Computed values

* clean TiN (100) facet, reaction [C5H4N]* + Hf(NMe2)4 → NMe2* + [C5H4N]Hf(NMe2)3* (Hf(NMe2)4 = tetrakis(dimethylamido)hafnium) at a full inhibitor layer of pyridine (bound by pyridine → C5H4N* + ½ H2; 4.5 per nm²), less one molecule per cell,, surface cell area 1.78 nm², p = 10 Pa: transition-state theory on optB88-vdW//r²SCAN+rVV10 (remark: not checked against measurements; from a constrained structure, not a true saddle; its electronic state is in doubt; with estimated vibrations) lg(k/s⁻¹) for the reaction starting from the adsorbed state, 250 °C -23.9
* non-crystalline In-Zn oxide of metal composition In:Zn = 1:3, Zn atom (bonded to 4 O; 3.78 Å from the defect) at interstitial H (charge -1; as H on metal; nearest metals Zn at 1.7 Å, Zn at 1.7 Å, Zn at 2.6 Å, Zn at 2.6 Å and Zn at 2.7 Å): LAK on r²SCAN geometries (remark: such values missed their lab check; a learned potential made the glass; usually not the lowest form at this charge) ⁶⁷Zn quadrupole coupling C_Q (eQV_zz/h) 15.8 MHz
* CsCl-type nickel monoaluminide, gold dopant on an aluminum site (Au$_\text{Al}$): r²SCAN (remark: not checked against measurements) V$_{rel}$ 4.7 Å^3, slope of the defect formation energy versus biaxial strain in the (001) plane (tensile positive) -38 meV/%, strain derivative of the defect formation energy under uniaxial tension along [100] -11 meV/%
* F⁻-induced Si–N bond scission in SiF$_3$-N(SiH$_3$)$_2$ (a cluster representing silicon nitride) in water, associative pathway, 3 additional explicit waters, etchant concentration 1 mol/L: PBE0-D3(BJ)/SMD//B3LYP-D4 (remark: this method missed its lab check; ωB97M-V's Si-N barriers are far below those from measured etch rates) free energy of activation ΔG$_{act}$ (25 °C, max. rise from reactants or any prior minimum) 55.0 kJ/mol, log₁₀(k$_{TST}$/s⁻¹) per bond (25 °C, [etchant] = 1 M) 3.2
* gas-phase dissociative ionization e⁻ + ZrCl(NMe2) → Zr(NMe2) + Cl⁺ + 2 e⁻: PBE0-D3(BJ)//ωB97X-D3(BJ) (remark: not checked against measurements; a ground state's spin is unsure) minimum energy thermochemically required for the reaction at 0 K 18.38 eV
* amorphous SiO2 with 4.1 OH per nm², etch step (*O)3SiF + Cl2(g) → (*O)2SiClF + *OCl (Cl2 breaking the Si-O back bond), at the Si that starts bonded to F at 1.58, O at 1.60, O at 1.61 and O at 1.63 Å, whose 1.63 Å bond breaks, 1.45 nm² cell: r²SCAN+rVV10 (remark: one patch of a glass that a learned potential made; one site of one small amorphous model; the reference surface relaxed to a lower form; the surface is metastable, as it has a lower form) d(Si–Cl) of the new bond in the product 2.02 Å, d(O–Cl) of the new bond in the product 1.69 Å
* diamond cubic Si in Fd-3m, N on Si's site, neutral, 1 unpaired electron, N relaxed off the site, 1e20 defects/cm³: HSE06 (partly with r²SCAN force constants) + T-matrix and Boltzmann transport (remark: the same calculation in r2SCAN missed its lab check; leaves out scattering by the defect's spin or reorientation; from a small supercell, whose images affect the defect strongly) relative decrease in lattice thermal conductivity κ$_L$ at 300 K 47 %, added lattice thermal resistivity Δ(1/κ$_L$) at 300 K 5.0 m K/kW
* cassiterite (tin(IV) oxide), gallium dopant on a tin site neighboring a niobium dopant on a tin site (Ga$_\text{Sn}$–Nb$_\text{Sn}$), charge state 0: r²SCAN (remark: such values missed their lab check) initial-state contribution to the O 1s XPS binding-energy shift from the pristine crystal, averaged over 2 atoms 1.3 Å from the defect centre 0.25 eV, initial-state contribution to the O 1s XPS binding-energy shift from the pristine crystal, averaged over 2 atoms 2.5 Å from the defect centre -0.17 eV, initial-state contribution to the O 1s XPS binding-energy shift from the pristine crystal, averaged over 2 atoms 2.6 Å from the defect centre 0.24 eV, initial-state contribution to the O 1s XPS binding-energy shift from the pristine crystal, averaged over 2 atoms 3.3 Å from the defect centre -0.34 eV, initial-state contribution to the O 1s XPS binding-energy shift from the pristine crystal, averaged over 2 atoms 3.5 Å from the defect centre 0.03 eV, initial-state contribution to the O 1s XPS binding-energy shift from the pristine crystal, averaged over 2 atoms 3.9 Å from the defect centre -0.02 eV
* decomposition of adsorbed CHCHO to adsorbed HCO and adsorbed CH on the W(110) surface: r²SCAN+rVV10//rev-vdW-DF2 (remark: not checked against measurements) energy change of the surface reaction, each species adsorbed on its own -1.01 eV
* gas-phase reaction MoO(NEt2)4 → MoO(NEt2)3 + NEt2: a collision-limit estimate on r²SCAN-D4//PBE0-D3(BJ) (remark: not checked against measurements) log₁₀ of the upper-bound high-pressure-limit rate coefficient in s⁻¹ at 200 °C 5.8, log₁₀ of the upper-bound high-pressure-limit rate coefficient in s⁻¹ at 300 °C 8.6, log₁₀ of the upper-bound high-pressure-limit rate coefficient in s⁻¹ at 400 °C 10.6
* silicon loss from adsorbed SiCH₂CHCH₂ (SiCH₂CHCH₂* → CH₂CHCH₂* + Si*) on the Ni/Si-terminated NiSi(111) slab: harmonic transition-state theory on RPBE//rev-vdW-DF2 lg(k$_{rev}$/s⁻¹) at 300 °C, site-normalised, unit coverages 5.6
* Zn-Ti co-doped wurtzite AlN with 16.7% Zn and 16.7% Ti on the cation sites, (0001) film, ε$_{xx}$ = ε$_{yy}$ = -3%, single SQS cell (Al$_{32}$Zn$_8$Ti$_8$N$_{48}$): HSE06 on r²SCAN+rVV10 geometries (remark: this method missed its lab check) theoretical band-gap energy (counting any defect levels) 2.3 eV
* Ta-doped Rh(110) (one substitutional dopant, site 1.2 Å below the surface): RPBE on rescaled rev-vdW-DF2 geometries (remark: the same calculation in rev-vdW-DF2 missed its lab check on pure metals) substitution energy E$_{sub}$ (Ta on the Rh site, elemental solid reference states) -2.33 eV, segregation energy E$_{seg}$ with respect to the same type of site at a depth of 5.2 Å (negative if this site is favoured) -0.22 eV
* O vacancy binding two H atoms in amorphous In-Zn-O (In:Zn = 1:2), per-site values, averaged: DD-PBE0 (remark: a learned potential made the glass; not checked against measurements) (0/2+) defect level below the bottom of the conduction band -0.46 eV, depth of the ε(+2/0) transition level below the CBM, after any downhill hop at each charge -0.44 eV
* gas-phase dissociative electron attachment e⁻ + SiH3(NEtMe) → SiH3 + NEtMe⁻: r²SCAN-D4//ωB97X-D3(BJ) (remark: not checked against measurements) minimum energy thermochemically required for the reaction at 0 K 2.90 eV
* 2H-tungsten(IV) selenide, interstitial nitrogen atom (N$_\text{i}$): HSE06 (remark: a lower state may be missing; this method missed its lab check on levels) zero-phonon line for electron capture in charge state 0 0.81 eV, lattice relaxation energy for electron capture by the 0 charge state 0.10 eV, mean phonon energy of the q → q − 1 electron-capture transition with q = 0 30 meV, lower bound on the Huang–Rhys factor S for electron capture in charge state 0 3.1, classical nonradiative multiphonon (NMP) barrier for electron capture in charge state 0 1.34 eV, photoluminescence peak energy for radiative recombination of a conduction-band electron with the defect in charge state 0 0.71 eV